We ran DFT-PBEsol on a substitutional Te impurity in Ge (q = +1, spin S = 1/2) (remark: from a small supercell, whose images affect the defect strongly; the host's gap nearly or wholly closes in this functional) and found that its stretching force constant between Te and Ge (the 3 nearest Ge) is 3.6 eV/Å² and its stretching force constant between Te and Ge (the 4th nearest Ge) is 4.2 eV/Å².